Calculations on interstitial O at the coincidence interface of IrAl(110) with Ta-terminated WC-type TaN(0001) (one solute atom per 1.14 nm², with TaN strained -0.4% and -4.2% to fit a 9:16 surface-cell match at 5.9° rotation) with r²SCAN (remark: not checked against measurements; an idealized interface, with no sites tried inside the TaN; the host has moments that may be an artifact; the conductor would break within itself first) yield an interstitial-solute segregation energy to the TaN fracture surface from bulk IrAl (negative for favorable segregation) of -6.46 eV.

Calculations on the aqueous conversion of [Ca(C6H4O2)(OH)(H2O)5]⁻ (distorted dodecahedral, singlet, ligand bound by 2 phenolic O) to [Ca(C6H4O2)(OH)(H2O)5]⁻ (pentagonal bipyramidal, singlet, ligand bound by 1 phenolic O) (ligand, in any protonation state: catecholate) with PBE0-D3(BJ)/SMD//B3LYP-D4 with no outer waters (remark: not checked against measurements) yield a standard Gibbs energy change (ΔG°, 25 °C) of -4.2 kJ mol⁻¹.

With rev-vdW-DF2//r²SCAN+rVV10, we obtain for the reaction O(surface) + Cl2(g) → 2 Cl(surface) + 1/2 O2(g) on initially bare Cu2O(111), after replacing 7.3 O per nm² by 2 Cl each (1.24 nm² cell) (remark: not checked against measurements; a rebuilt layer, which a real surface needn't reach) a mean energy of reaction for building up this coverage from zero of -1.10 eV.

With r²SCAN, we obtain for an O atom (bonded to 1 In and 2 Ga; 3.87 Å from the defect) at an O vacancy with one H 2.3 Å away (charge -1; as H on metal; the missing O was bonded to 1 In, 1 Ga and 1 Zn; the metals nearest to the vacant site are Ga at 1.6 Å, In at 1.8 Å, Zn at 2.6 Å, Zn at 2.9 Å and Ga at 3.4 Å) in a-In–Ga–Zn–O with cation ratio In:Ga:Zn = 2:1:1 (remark: such values missed their lab check; a learned potential made the glass; metals trap two of the electrons, and in HSE06 such forms are almost never as stable as charge +1) an oxygen-17 quadrupolar coupling C_Q of 4.95 MHz and a quadrupolar asymmetry parameter ηQ of 0.22.

With HSE06 ΔSCF on r²SCAN+rVV10 geometries, we obtain for a surface Zr atom (bonded to 6 O; 1.3 Å below the adsorbate-free surface's top heavy atom) beside the adsorbed product of the step O-H* + (O)2Zr(C5H5)(NMe2)* → (O)3Zr(C5H5)* + HNMe2 (earlier: ZrCp(NMe2)3 binds at O-H and loses NMe2 as HNMe2, then the grafted group loses NMe2 as HNMe2 to another O-H) on ZrO2(-111) (monoclinic, hydroxylated, bridging OH at 4.5 nm⁻²) (surface coverage 0.75 nm⁻²) (remark: its lab check passed, but had no case like this; its calibration, in a metal, may not carry over; the product may have lower forms; less sure for a transition metal in a compound) a BE(Zr 3d5/2) relative to E_vac of the surface prior to adsorption (single-line experimental calibration) of 186.05 eV.

Calculations on interstitial Ni in alpha-Al2O3 (R-3c) (net spin 1 μB at charge -1 and 0 μB at charge -2) with HSE (remark: one charge is never the lowest (negative U)) yield a configuration coordinate displacement ΔQ for the -1/-2 transition of 4.24 amu^½ Å and a maximum displacement of any atom between the q = -1 and q = -2 geometries of 0.65 Å.

With r²SCAN, we obtain for cubic SrTiO3 (Pm-3m) with Zr/(Zr+Ti) = 6.25% (1.0×10²¹ cm⁻³) (periodically repeated neutral dopants, lattice constants fixed at the undoped r2SCAN values, no SOC) (remark: not checked against measurements; forms that distort the whole host were lower) an rms electron–impurity matrix element times supercell volume at momentum transfer 0.80 Å⁻¹, 0.09 eV from the band edge of 68 eV Å³.

Calculations on a recoiling Si atom in SiO2 (α-quartz structure, bonded to 4 O, 180-atom cell at 0 K, kicked about 3° off [0001], 42° from pointing at a bonded neighbour, on a line that passes 0.9 Å from the O atom 4.3 Å ahead, one trajectory after a recoil of 46.9 eV) with PBEsol on r²SCAN geometries (remark: not checked against measurements) yield a stored defect energy after relaxation of 16.51 eV.

With PBE0-D3(BJ)/SMD//B3LYP-D4, we obtain for the aqueous cleavage of the Al-O bond of [Al(OH)3-OSi(OH)3]⁻ (a cluster model of a silicate of Al) by HF with H3O⁺ (3 further explicit waters, etchant at 1 mol/L, its parts already together, a path on which the metal first binds the new group) (remark: this method missed its lab check; includes the metal's uptake of water; the metal may hold too few waters; forms with a further bridge, which can be much lower, were left out) a ΔGRC relative to isolated reactants (T = 25 °C) of -41.4 kJ mol⁻¹.

Calculations on an O atom (bonded to H and C; donating an H bond to O) of intact adsorbed CF3COOH on bare anatase TiO2(101) (coverage 0.86 per nm²) with r²SCAN ΔSCF on r²SCAN+rVV10 geometries (remark: not checked against measurements) yield an O 1s core-level shift (CLS) from the O with H and C as bonded neighbors in an isolated CF3COOH molecule of -2.28 eV, a ΔEIS(O 1s) relative to O bonded to H and C in gaseous CF3COOH of -0.28 eV and a ΔEFS(O 1s) relative to O bonded to H and C in gas-phase CF3COOH of -2.00 eV.

With PBEsol ΔSCF on HSE06 geometries, we obtain for an added F atom (bonded to 1 Si at 1.58 Å; 5.8 Å into the amorphous SiO2 from the interface) at an O dangling bond (backed by one Si) with F in place of the O (charge 0; 5.8 Å into the amorphous SiO2 from the interface) in a stack of SiO2/Si0.75Ge0.25(110) strained to Si (remark: atoms' shifts narrowly missed their lab check; one small model of the interface) a F 1s line position on the binding-energy scale (Si0.75Ge0.25 VBM at zero, calibrated to one measured line) of 686.97 eV.

With r²SCAN, we obtain for FeAl (Pm-3m) (in shear on (110) along [001], other stresses relaxed) (remark: not checked against measurements; a lower, probably false magnetic state was set aside; run without spin, though a magnetic state lies lower at the highest stress; approximate; only a few wavevectors were tested) a σ_true at first loss of stability (by phonon softening) of 19.5 GPa and an engineering shear strain γ at first instability of 14.3 %.

Calculations on P substituting for Be in alpha-BeO with r²SCAN with HSE06 band edges yield a lower limit of the stable charge states of -5 e.

Calculations on Ru on Ga's site in CuAu-I ordered InGaAs2 (P-4m2) (In and Ga in alternate (001) planes (the real alloy is mostly random), charge +1, atom: As with 1 Ru at 2.37 Å, 1 Ga at 2.53 Å and 2 In at 2.67 Å, 2.4 Å from the defect) with HSE06 ΔSCF on r²SCAN geometries (remark: such values missed their lab check; one k-point can split like atoms by about 0.3 eV) yield a binding-energy shift of the As 3d photoemission peak from its position in the defect-free material of 0.32 eV.

Calculations on the gas-phase protonolysis MoOCl3 + CH3CH(CH3)OH → MoO(CH3CH(CH3)O)Cl2 + HCl with ωB97X-D3(BJ) yield a Mo-O bond length in the first product (bond formed by the reaction) of 1.83 Å, a MBO(Mo–O) for the new bond in the first product of 1.02, a Hirshfeld partial charge on the Mo atom of the first product of 0.80 e, a newly formed H–Cl bond distance in product 2 of 1.28 Å and a H-Cl Mayer BO (bond formed, product 2) of 0.99.

Calculations on the reaction Si-F + H2S → Si-SH + HF of one molecule with one Si-F bond in FSG (SiOF) with 7 at.% F (modeled as Si36F8O68) (at one 1.58 Å bond picked as typical, with the attacked Si bonded to F at 1.58, O at 1.61, O at 1.61 and O at 1.61 Å, and the leaving F to 1 Si, before the molecule comes) with r²SCAN+rVV10 (remark: the glass is a bond-switching model) yield a partial charge of the attacked silicon from Bader analysis of 3.28 e and a partial charge (Bader) on the leaving F of -0.84 e.

Calculations on the band of the O-H stretch of weakly hydrogen-bonded OH bonded to Ga and In (one mode per cell) at the reacting site after the step O-SiH2(NEt2)* + H2O → O-SiH2(OH)* + HNEt2 (earlier: SiH2(NEt2)2 binds at O-H and loses NEt2 as HNEt2) on OH-terminated amorphous InGaZnO4 (6.9 OH nm⁻²) (simulation cell of 1.2 nm²) with GGA-PBEsol (remark: not checked against measurements; one small patch, and a learned potential made the glass; the product may have lower forms) yield an out-of-plane IR intensity per cell of 33 km/mol.

With r²SCAN + Landauer transport, we obtain for Mo at the Σ5 (310)[001] symmetric tilt grain boundary in bcc W (dopant on W site, 1.26 dopant atoms/nm²) (remark: this method missed its lab check on pure metals' clean boundaries; may not be converged) a solute-induced increase in specific grain boundary resistance of -0.010 fΩ m², a resistance–area product (RA) of 1.12 fΩ m², an electron reflection coefficient R (mean) of 49.4 % and a Landauer conductance per unit area of 0.4402 ×10¹⁵ S/m².

With r²SCAN, we obtain for S on Si's site near Si on Ti's site in orthorhombic TiSi2 (Fddd, #70) (a < b < c) (remark: not checked against measurements) a formation energy relative to that of off-center S on Ti's site of -0.20 eV.

Calculations on the reaction HI* → H* + I* on Mo(110) precovered with 2.3 acac per nm² (1.75 nm² cell, acac: acetylacetonate) with rev-vdW-DF2 (remark: this method missed its lab check on clean surfaces' barriers; the layer has a lower arrangement that the search missed; the saddle is mainly another motion than the bond's breaking) yield an ETS − EIS, with the adsorbed reactant as initial state of 0.43 eV.

Calculations on platinum interfacial diffusion at the coincidence-lattice interface of Cu(111) against Si3N4(0001) in its β phase (9:1 supercell match, relative rotation 0°, with the strain (-0.3% and -0.3%) applied to Si3N4) with RPBE (remark: the same calculation in r2SCAN missed its lab check; an idealized interface) yield a migration barrier of the Pt_Cu–V_Cu complex in the [-101] direction of 1.24 eV and a migration barrier of the Pt_Cu–V_Cu complex in the [1-21] direction of 1.24 eV.

Calculations on the vapor-phase conversion of AlCl3 to Al(CH3C(O)O)Cl2 by protonolysis with CH3C(O)OH (byproduct HCl) with r²SCAN-D4//ωB97X-D3(BJ) (remark: the same calculation in ωB97M-V missed its lab check on activation energies) yield an activation enthalpy ΔH‡ at 298 K for the singlet pathway from isolated reactants of -38.7 kJ mol⁻¹.

With DD-PBE0 on HSE06 geometries, we obtain for a vacancy on the Si sublattice next to Sn substituting for Ge in zinc-blende SiGe (an ordered alloy, charge 0, spin 1, about C3v symmetry, nucleus: Si with 4 Ge at 2.39 to 2.41 Å, 2.4 Å from the atom with the most spin, mean of 6 alike) (remark: the ground state is unsure; probably depends on the cell's size) a ∫(ρ↑ − ρ↓) dV over the atom's Voronoi cell of 0.039 electrons.

With HSE06 on r²SCAN geometries, we obtain for Zr-doped GaN (P63mc, 6.25% of Ga sites substituted, 2.7×10²¹ cm⁻³) (periodically repeated neutral dopants, lattice constants fixed at the undoped r2SCAN values, no SOC) (remark: not checked against measurements) a computed host Eg without dopants of 3.199 eV.